- Ti2N (dititanium nitride) in #136, anti-rutile-type structure, in shear on (010) along [001], other stresses relaxed: r2SCAN Ti-N bond length (most elongated bond of this type) under a shear strain of 0% 2.072 angstrom, Ti-N bond length (most elongated bond of this type) under a shear strain of 1.4% 2.080 angstrom, Ti-N bond length (most elongated bond of this type) under a shear strain of 3.5% 2.092 angstrom, Ti-N bond length (most elongated bond of this type) under a shear strain of 7% 2.113 angstrom, Ti-N bond length (most elongated bond of this type) under a shear strain of 10.5% 2.135 angstrom, Ti-N bond length (most elongated bond of this type) under a shear strain of 14% 2.154 angstrom